Simulation summary

[HSE06 on r2SCAN geometries] a-InGaZnO4, O atom (bonded to 2 Ga and 2 Zn at 1.93 to 2.13 Å), sample 4, generated by quenching, no defect introduced (remark: such values missed their lab check; a learned potential made the glass): ¹⁷O quadrupolar coupling constant C_Q = 2.83 MHz